First-principles data

Task: estimate the DFT-r2SCAN result for Sc2Se2S in C2/m, no. 12.
Answer: e-ph coupling parameter for 0.1 excess electrons per atom using the r²SCAN functional 0.21, logarithmic moment ω_log of the r2SCAN Eliashberg spectral function at a doping level of 0.1 e⁻/atom 20.6 meV, r2SCAN superconducting transition temperature from anisotropic theory with 0.1 added electrons per atom 0.0 K and superconducting critical temperature T_c with 0.1 added electrons per atom in r2SCAN 0.0 K

Task: estimate the DFT-r2SCAN result for BeSnAsP in Cc.
Answer: e-ph coupling parameter for 0.1 excess electrons per atom using the r²SCAN functional 1.07, logarithmic moment ω_log of the r2SCAN Eliashberg spectral function at a doping level of 0.1 e⁻/atom 12.1 meV, r2SCAN superconducting transition temperature from anisotropic theory with 0.1 added electrons per atom 10.8 K and superconducting critical temperature T_c with 0.1 added electrons per atom in r2SCAN 10.6 K